Calculated properties

| formula | space group | case | method | remark | result |
|---|---|---|---|---|---|
| Fe2CrCSn | P4/mmm | [001] axis strained uniaxially by +1.5% | r²SCAN+rVV10 | - | density of states within about 0.2 eV of the Fermi level 0.677 states/eV per atom; spin polarisation near the Fermi level -15.69 %; largest spin moment on one atom 2.660 μB |
| HgCd4S3Te2 | R3m | [11-20]–[1-100] shear strain: +2.25% | PBEsol+D3(BJ) | - | energy relative to the unstrained cell 0.576 meV/atom; shear stress 0.333 GPa |
| Zn3BeSeTeS2 | Pmm2 | - | DFT-PBEsol | - | lowest optical phonon at the zone centre (negative if imaginary) 57.01 cm⁻¹ |
| ScZrY2P2 | Immm | -1.6% isotropic strain within the (001) plane | DFT-HSE06 | without LO-TO splitting | highest zone-center phonon frequency 276 cm-1 |
| Fr5CuO2Te | P4/mmm | - | DFT-HSE06 | - | lattice constant a 6.108 Å; lattice constant c 9.731 Å; density 6.122 g/cm³; mean distance to the nearest neighbour 2.760 Å; shortest distance from Cu to its first shell of neighbours 1.799 Å; longest distance from Cu to its first shell of neighbours 1.799 Å |
| Sn3NiHf2 | R-3m | - | LAK | - | volume 20.5 Å³/atom |
| OsNaF6 | R-3m | - | vdW-DF-C09 | - | volume 13.3 Å³/atom |
| Rb2NbCl3F | Immm | - | DFT-PBEsol | - | density of states within about 0.2 eV of the Fermi level 0.614 states/eV per atom; shear modulus (Hill average) 14.20 GPa; Young's modulus (Hill average) 37.51 GPa; Poisson's ratio (Hill average) 0.321; longitudinal speed of sound in a polycrystal 3.779 km/s; transverse speed of sound in a polycrystal 1.941 km/s |
| LaSc2LuO6 | P3m1 | - | LDA (VWN) | - | mean electron effective mass 1.15 m_e |
| TiZrHf2N4 | P3m1 | - | DFT-r2SCAN | - | formation energy -1.83 eV/atom |
| magnesium metagermanate | P21/m | - | PET-OMat-S+D3(BJ) (machine-learned potential) | - | energy relative to the R-3 structure 62.58 meV/atom |
| GeSi2 | P-3m1 | - | GW (G₀W₀@HSE06) | - | calculated smallest direct gap 2.163 eV |